According to r²SCAN, a neutral O monovacancy in CaMn₇O₁₂ [Im3̄] has a change in total cell magnetization due to one vacancy of 2 μB.

According to r2SCAN+rVV10, O₄Sr₃Tl₂ [P3̄m1] has a shear modulus of elasticity of 30 GPa and a Young's modulus E of 75 GPa.

According to r²SCAN, MgNNi [P4₂/mmc] has an atomic volume of 11.9 Å³ per atom.

At the a search for hops corrected in HSE06 (with a learned potential, which alone relaxed some or all structures) level, O₂Si [I4/m] (ion: Cu, by: interstitial, directions: 1) shows a lowest barrier to long-range interstitial Cu migration with the HSE06 hybrid functional of 1.03 eV.

At the r²SCAN level, the AlCCr₂ MAX phase(101̄0) surface shows a surface energy σ of 1.99 J/m².

According to r²SCAN, the BaN₂Ti(001) surface [Pbca] has a surface energy σ of 1.30 J/m².

At the r²SCAN level, the Mo₅N₆(112̄3) surface [P6₃/mcm] shows a surface energy σ of 1.96 J/m².

At the r²SCAN level, Ir₂Zn₁₁ [I4̄3m] shows a heat of formation of -0.23 eV/atom.

According to r²SCAN, O₆WZn₃ [Pa3̄] has a shear modulus of elasticity of 47 GPa and a Young's modulus E of 125 GPa.

According to the study of a defect (r2SCAN, against HSE06's band edges), an O monovacancy in monoclinic Li₂O₃Zr has a formation energy of V_O at midgap in the O-poor limit of -1.49 eV.

According to r²SCAN, CdF₂S₂Sr₂ [P4₂/nmc] has a heat of formation of -2.73 eV/atom.

At the r²SCAN level, NaLiSc2Hf4S12 [C2/m] shows an incompressibility of 34 GPa.

At the r²SCAN level, the HfO₄Th(010) surface [C2/c] shows a surface energy σ of 1.09 J/m².

At the r²SCAN level, Mg3Al2Ge3P8 [P-4] shows an incompressibility of 76 GPa.

At the r²SCAN level, the (112) surface of Ba4ZnO [P4/nmm] shows a vacuum work function of 2.38 eV.

According to r²SCAN, CuGaGe₂₄P₅ScSi₃₂ [P1] (NM calculation) has a density of 3.66 g/cm^3 and an E_coh of 4.22 eV/atom.

At the r²SCAN level, BeSe₇TeZn₇ [P1] shows a density of 5.26 g/cm^3 and an E_coh of 2.94 eV/atom.

According to r2SCAN+rVV10, the BH₅NNa(001) surface [Pbca] has an E_vac − E_CBM (semilocal DFT) of 0.55 eV and an ionisation potential from a semi-local functional of 5.06 eV.

At the r²SCAN level, CoFe₃Ga [Cm] shows a total magnetic moment per atom of 1.91 μB per atom.

At the the study of adsorption in HSE06 (starting from r2SCAN's structures) level, the Bi₂Pt₉Tm(0001) surface [P3̄m1] shows a HSE06 adsorption energy of H of -0.66 eV, a HSE06 adsorption energy of S of -1.30 eV and a difference in adsorption energies (H minus S) at the HSE06 level of 0.64 eV.

At the r²SCAN level, the CuHf(130) surface [Cmcm] shows a vacuum work function of 4.05 eV.

According to r²SCAN, Ge₂Sn [I4₁/amd] has a shear modulus of elasticity of 39 GPa and a Young's modulus E of 96 GPa.

According to a fit to the RPA's screening (on r2SCAN's bands), AlAs₃In₂ [Cmc2₁] has a range-separation parameter of 1.16 Å⁻¹.

At the r²SCAN level, Hf5Au2Zn [P4/nmm] (remark: the magnetic order is undecided) shows a total magnetic moment per atom of 0.07 μB per atom.